Simulation summary

Task: estimate the G0W0@ωB97X-D3(BJ)//ωB97X-D3(BJ) result for gaseous SeH(CF3) (name: hydrido(trifluoromethyl)selenium) (remark: not checked against measurements).
Answer: binding energy of the occupied level numbered 8 from the HOMO, degenerate sets counted once 20.6 eV, binding energy of the occupied level numbered 9 from the HOMO, degenerate sets counted once 22.9 eV, binding energy of the occupied level numbered 10 from the HOMO, degenerate sets counted once 24.8 eV, binding energy of the occupied level numbered 11 from the HOMO, degenerate sets counted once 38.6 eV and binding energy of the occupied level numbered 12 from the HOMO, degenerate sets counted once 41.2 eV

Task: estimate the G0W0@ωB97X-D3(BJ)//ωB97X-D3(BJ) result for gaseous SbMe2Ph (name: dimethyl(phenyl)antimony) (remark: not checked against measurements).
Answer: binding energy of the occupied level numbered 8 from the HOMO, degenerate sets counted once 13.8 eV, binding energy of the occupied level numbered 9 from the HOMO, degenerate sets counted once 14.2 eV, binding energy of the occupied level numbered 10 from the HOMO, degenerate sets counted once 14.5 eV, binding energy of the occupied level numbered 11 from the HOMO, degenerate sets counted once 15.1 eV, binding energy of the occupied level numbered 12 from the HOMO, degenerate sets counted once 16.3 eV and binding energy of the occupied level numbered 13 from the HOMO, degenerate sets counted once 17.4 eV